Computed values

## Hg2LiRb3F9 in P-3m1
DFT (r2SCAN) results
electrons per atom (filled shells, Rb 4p): 6.0
band centre from the Fermi level (filled shells, Rb 4p): -8.24 eV
electrons per atom (filled shells, Hg 5d): 9.7
band centre from the Fermi level (filled shells, Hg 5d): -4.82 eV
electrons per atom (filled shells, F 2p): 5.7
band centre from the Fermi level (filled shells, F 2p): -2.44 eV

## SnIn8 in I4/mmm
DFT (r2SCAN) results
electrons per atom (filled shells, In 5s): 1.3
band centre from the Fermi level (filled shells, In 5s): -4.52 eV
electrons per atom (filled shells, In 5p): 1.7
band centre from the Fermi level (filled shells, In 5p): -3.67 eV
electrons per atom (filled shells, Sn 5s): 1.6
band centre from the Fermi level (filled shells, Sn 5s): -6.53 eV

## EuNiSi2 in Cmcm
DFT (r2SCAN) results
electrons per atom (filled shells, Eu 5d): 2.1
band centre from the Fermi level (filled shells, Eu 5d): -3.29 eV
electrons per atom (filled shells, Eu 4f): 6.7
band centre from the Fermi level (filled shells, Eu 4f): -0.42 eV
electrons per atom (filled shells, Ni 3d): 8.9
band centre from the Fermi level (filled shells, Ni 3d): -2.44 eV

## Mg6ZnFeO8 in P4/mmm
r2SCAN+U results
electrons per atom (filled shells, Zn 3d): 9.9
band centre from the valence band top (filled shells, Zn 3d): -6.16 eV
electrons per atom (filled shells, Fe 3d): 6.2
band centre from the valence band top (filled shells, Fe 3d): -3.40 eV
electrons per atom (filled shells, O 2p): 5.5
band centre from the valence band top (filled shells, O 2p): -4.01 eV

## Pt2ScSi2 in P4/nmm
DFT (r2SCAN) results
electrons per atom (filled shells, Sc 3d): 1.9
band centre from the Fermi level (filled shells, Sc 3d): -2.22 eV
electrons per atom (filled shells, Pt 5d): 8.9
band centre from the Fermi level (filled shells, Pt 5d): -4.84 eV
electrons per atom (filled shells, Si 3p): 3.0
band centre from the Fermi level (filled shells, Si 3p): -4.57 eV

## La4Ni3O10 in I4/mmm
r2SCAN+U results
electrons per atom (filled shells, O 2p): 4.9
band centre from the Fermi level (filled shells, O 2p): -3.25 eV

## InPt2La in R-3m
DFT (r2SCAN) results
electrons per atom (filled shells, La 5d): 2.0
band centre from the Fermi level (filled shells, La 5d): -2.91 eV
electrons per atom (filled shells, La 4f): 0.2
band centre from the Fermi level (filled shells, La 4f): -2.29 eV
electrons per atom (filled shells, Pt 5d): 9.0
band centre from the Fermi level (filled shells, Pt 5d): -3.20 eV

## CeK2As2O6 in P-3m1
DFT (r2SCAN) results
electrons per atom (filled shells, As 4s): 1.2
band centre from the valence band top (filled shells, As 4s): -6.79 eV
electrons per atom (filled shells, As 4p): 1.8
band centre from the valence band top (filled shells, As 4p): -3.31 eV
electrons per atom (filled shells, O 2p): 4.9
band centre from the valence band top (filled shells, O 2p): -2.31 eV

## Ag3TeS3 in P21/m
DFT (r2SCAN) results
electrons per atom (filled shells, Ag 4d): 9.8
band centre from the Fermi level (filled shells, Ag 4d): -4.02 eV
electrons per atom (filled shells, Te 5s): 1.9
band centre from the Fermi level (filled shells, Te 5s): -11.45 eV
electrons per atom (filled shells, Te 5p): 3.7
band centre from the Fermi level (filled shells, Te 5p): -3.48 eV

## Pt2Zn11 in I-43m
DFT (r2SCAN) results
electrons per atom (filled shells, Pt 5d): 9.4
band centre from the Fermi level (filled shells, Pt 5d): -4.35 eV
electrons per atom (filled shells, Zn 3d): 10
band centre from the Fermi level (filled shells, Zn 3d): -8.17 eV

## Pt2SrSbAs in P4/nmm
DFT (r2SCAN) results
electrons per atom (filled shells, Pt 5d): 9.1
band centre from the Fermi level (filled shells, Pt 5d): -3.57 eV
electrons per atom (filled shells, Sb 5s): 1.7
band centre from the Fermi level (filled shells, Sb 5s): -10.15 eV
electrons per atom (filled shells, Sb 5p): 3.7
band centre from the Fermi level (filled shells, Sb 5p): -3.90 eV

## ZnLaTlTe3 in Cmcm
r2SCAN+rVV10 results
electrons per atom (filled shells, Zn 3d): 10
band centre from the valence band top (filled shells, Zn 3d): -6.89 eV
electrons per atom (filled shells, Te 5s): 1.8
band centre from the valence band top (filled shells, Te 5s): -10.44 eV
electrons per atom (filled shells, Te 5p): 4.6
band centre from the valence band top (filled shells, Te 5p): -1.81 eV

## MoOCl4 in P-1
r2SCAN+rVV10 results
electrons per atom (filled shells, Mo 4d): 3.8
band centre from the valence band top (filled shells, Mo 4d): -3.99 eV
electrons per atom (filled shells, O 2p): 4.3
band centre from the valence band top (filled shells, O 2p): -3.67 eV
electrons per atom (filled shells, Cl 3p): 5.2
band centre from the valence band top (filled shells, Cl 3p): -1.65 eV

## NiRh3Pt12 in P4/mmm
DFT (r2SCAN) results
electrons per atom (filled shells, Ni 3d): 8.7
band centre from the Fermi level (filled shells, Ni 3d): -2.06 eV
electrons per atom (filled shells, Rh 4d): 8.2
band centre from the Fermi level (filled shells, Rh 4d): -2.66 eV
electrons per atom (filled shells, Pt 5d): 8.9
band centre from the Fermi level (filled shells, Pt 5d): -3.63 eV

## Y2ScZn2 in P4/mbm
DFT (r2SCAN) results
electrons per atom (filled shells, Y 4d): 2.5
band centre from the Fermi level (filled shells, Y 4d): -1.33 eV
electrons per atom (filled shells, Sc 3d): 1.7
band centre from the Fermi level (filled shells, Sc 3d): -0.80 eV
electrons per atom (filled shells, Zn 3d): 9.9
band centre from the Fermi level (filled shells, Zn 3d): -7.09 eV

## C14H12O5 in P-1
r2SCAN+rVV10 results
electrons per atom (filled shells, C 2p): 2.6
band centre from the valence band top (filled shells, C 2p): -5.16 eV
electrons per atom (filled shells, H 1s): 0.7
band centre from the valence band top (filled shells, H 1s): -5.17 eV
electrons per atom (filled shells, O 2p): 4.5
band centre from the valence band top (filled shells, O 2p): -4.04 eV